First-principles data

| Formula | Symmetry | Case | Functional | DOS near EF (about ±0.4 eV) [states/eV per atom] | Spin polarization around the Fermi energy [%] | net spin magnetization integrated over the cell [Bohr magnetons] | Maximum local spin moment [Bohr magnetons] |
|---|---|---|---|---|---|---|---|
| Co₃AgCu₃ | No. 107 | lithium substituting for copper (next to 4 Co and 8 Cu), on 1 of 15 sublattice sites | GGA-PBEsol | 0.799 | -58.02 | 24.02 | 1.669 |